Simulation summary

Compound & System & Functional & Remark & Result \\
\hline
amorphous Al2O3 with 7.2 OH per nm² & reaction O-[C2H6ClSi]* + MoCl5 → O-MoCl4* + [C2H6ClSi]Cl at a full inhibitor layer of dichlorodimethylsilane (bound by SiMe2Cl2 + H* → SiC2H6Cl* + HCl; 3.6 per nm²), less one molecule per cell,, 1.11 nm² cell, gas at 10 Pa & transition-state theory on rev-vdW-DF2//r2SCAN+rVV10 & not checked against measurements; an unconfirmed saddle; one patch of a glass that a learned potential made; the separated products may be too high; the slab has a lower form; with estimated vibrations & log10 of the site-normalized net reaction rate in s⁻¹ at 250 °C, with competing channels neglected -11.1; log10 of the site-normalized net reaction rate in s⁻¹ at 400 °C, with competing channels neglected -9.2; log10 of the site-normalized net reaction rate in s⁻¹ at 550 °C, with competing channels neglected -7.9 \\
clean (0001) facet of Ru & reaction Ru(tmm)(CO)3 → Ru(tmm)(CO)2* + CO* (Ru(tmm)(CO)3 = tricarbonyl(trimethylenemethane)ruthenium) at a full inhibitor layer of 1-hexyne (bound by BuCCH → C6H9* + ½ H2; 6.3 per nm²), 1.57 nm² periodic slab, gas held at 10 Pa & transition-state theory on rev-vdW-DF2//r2SCAN+rVV10 & not checked against measurements; from a constrained structure, not a true saddle; the final products' energy is unknown; with estimated vibrations & log10 of the site-normalized net reaction rate in s⁻¹ at 150 °C, with competing channels neglected -95.2; log10 of the site-normalized net reaction rate in s⁻¹ at 250 °C, with competing channels neglected -77.3; log10 of the site-normalized net reaction rate in s⁻¹ at 350 °C, with competing channels neglected -65.0 \\
clean (110) facet of W & reaction HfCp(NMe2)3 → C11H22HfN3* + H* (by C-H scission; HfCp(NMe2)3 = (cyclopentadienyl)tris(dimethylamido)hafnium) at a full inhibitor layer of hexafluoroacetylacetone (enol) (bound by Hhfac → C5HO2F6* + ½ H2; 2.0 per nm²), less one molecule per cell,, 1.48 nm² periodic slab, gas held at 10 Pa & transition-state theory on r2SCAN+rVV10 & not checked against measurements; an unconfirmed saddle; assumes that the H is carried off; with estimated vibrations & log10 of the site-normalized net reaction rate in s⁻¹ at 150 °C, with competing channels neglected 0.4; log10 of the site-normalized net reaction rate in s⁻¹ at 250 °C, with competing channels neglected 2.8; log10 of the site-normalized net reaction rate in s⁻¹ at 350 °C, with competing channels neglected 3.9 \\
amorphous Si$_3$N$_4$ film surface with NH$_2$ and NH site densities of 4.3 and 4.3 nm⁻², respectively & reaction Ru(tmm)(CO)3 → Ru(tmm)(CO)2* + CO (Ru(tmm)(CO)3 = tricarbonyl(trimethylenemethane)ruthenium) at a full inhibitor layer of acetic acid (bound by AcOH + NH2* → C2H3O2* + NH3; 4.3 per nm²), less one molecule per cell,, 1.16 nm² periodic slab, gas held at 10 Pa & transition-state theory on rev-vdW-DF2//r2SCAN+rVV10 & not checked against measurements; its edge-sharing tetrahedra may be unusually reactive; one patch of a glass that a learned potential made; the slab has a lower form; with estimated vibrations & log10 of the site-normalized net reaction rate in s⁻¹ at 150 °C, with competing channels neglected -15.1; log10 of the site-normalized net reaction rate in s⁻¹ at 250 °C, with competing channels neglected -12.3; log10 of the site-normalized net reaction rate in s⁻¹ at 350 °C, with competing channels neglected -10.3 \\
dried amorphous SiO2, with strained, exposed Si and 1.4 free OH per nm² & reaction O-H* + Ge2H6 → O-GeH2(GeH3)* + H2, 1.45 nm² cell, gas at 10 Pa & transition-state theory on HSE06-D3(BJ)//r2SCAN+rVV10 & r2SCAN+rVV10 missed its lab check on sticking probabilities; one patch of a glass that a learned potential made; the slab has a lower form; with estimated vibrations & log10 of the site-normalized net reaction rate in s⁻¹ at 150 °C, with competing channels neglected -17.5; log10 of the site-normalized net reaction rate in s⁻¹ at 250 °C, with competing channels neglected -14.3; log10 of the site-normalized net reaction rate in s⁻¹ at 350 °C, with competing channels neglected -12.2; log10 of the site-normalized net reaction rate in s⁻¹ at 450 °C, with competing channels neglected -10.5 \\
amorphous HfO$_2$ with 6.7 OH/nm² & reaction SnCl4 → SnCl3* + Cl*, 1.19 nm² periodic slab, gas held at 10 Pa & transition-state theory on HSE06-D3(BJ)//r2SCAN+rVV10 & r2SCAN+rVV10 missed its lab check on sticking probabilities; one patch of a glass that a learned potential made; the product can fall back, so it assumes a further step that takes 1 s & log10 of the site-normalized net reaction rate in s⁻¹ at 150 °C, with competing channels neglected -4.7; log10 of the site-normalized net reaction rate in s⁻¹ at 250 °C, with competing channels neglected -3.8; log10 of the site-normalized net reaction rate in s⁻¹ at 350 °C, with competing channels neglected -3.2; log10 of the site-normalized net reaction rate in s⁻¹ at 450 °C, with competing channels neglected -2.8 \\
clean TiN (100) facet & reaction imidazole → C3H3N2* + H* (by C-H scission, with the H going to the surface's N), 1.16 nm² periodic slab, gas held at 10 Pa & transition-state theory on optB88-vdW//r2SCAN+rVV10 & r2SCAN+rVV10 missed its lab check on sticking probabilities; its electronic state is in doubt; the product can fall back, so it assumes a further step that takes 1 s; with estimated vibrations & log10 of the site-normalized net reaction rate in s⁻¹ at 150 °C, with competing channels neglected -9.5; log10 of the site-normalized net reaction rate in s⁻¹ at 250 °C, with competing channels neglected -10.1; log10 of the site-normalized net reaction rate in s⁻¹ at 350 °C, with competing channels neglected -10.5; log10 of the site-normalized net reaction rate in s⁻¹ at 450 °C, with competing channels neglected -10.8 \\
H-terminated Si(110) (one H per top-layer Si atom) & reaction Si-H* + BCl3 → Si-BCl2* + HCl, 1.25 nm² periodic slab, gas held at 10 Pa & transition-state theory on HSE06-D3(BJ)//r2SCAN+rVV10 & r2SCAN+rVV10 missed its lab check on sticking probabilities; with estimated vibrations & log10 of the site-normalized net reaction rate in s⁻¹ at 150 °C, with competing channels neglected -18.6; log10 of the site-normalized net reaction rate in s⁻¹ at 250 °C, with competing channels neglected -15.0; log10 of the site-normalized net reaction rate in s⁻¹ at 350 °C, with competing channels neglected -12.5; log10 of the site-normalized net reaction rate in s⁻¹ at 450 °C, with competing channels neglected -10.7 \\
clean (110) facet of Mo & reaction [C5H7O2]* + Hf(NMe2)4 → NMe2* + [C5H7O2]Hf(NMe2)3* (Hf(NMe2)4 = tetrakis(dimethylamido)hafnium) at a full inhibitor layer of acetylacetone (enol) (bound by Hacac → C5H7O2* + ½ H2; 3.3 per nm²), 1.54 nm² periodic slab, gas held at 10 Pa & transition-state theory on rev-vdW-DF2//r2SCAN+rVV10 & not checked against measurements; a higher saddle may lie on the way; an unconfirmed saddle; the product can fall back, so it assumes a further step that takes 1 s; with estimated vibrations & log10 of the site-normalized net reaction rate in s⁻¹ at 150 °C, with competing channels neglected -34.7; log10 of the site-normalized net reaction rate in s⁻¹ at 250 °C, with competing channels neglected -31.1; log10 of the site-normalized net reaction rate in s⁻¹ at 350 °C, with competing channels neglected -29.1 \\
clean (111) facet of Cu & reaction Ru(EtCp)2 → C14H17Ru* + H* (by C-H scission; Ru(EtCp)2 = bis(ethylcyclopentadienyl)ruthenium), 0.88 nm² periodic slab, gas held at 10 Pa & transition-state theory on r2SCAN+rVV10 & this method missed its lab check on sticking probabilities; assumes that the H is carried off; crowded by its periodic images; with estimated vibrations & log10 of the site-normalized net reaction rate in s⁻¹ at 150 °C, with competing channels neglected 1.4; log10 of the site-normalized net reaction rate in s⁻¹ at 250 °C, with competing channels neglected 1.3; log10 of the site-normalized net reaction rate in s⁻¹ at 350 °C, with competing channels neglected 1.0; log10 of the site-normalized net reaction rate in s⁻¹ at 450 °C, with competing channels neglected 0.9 \\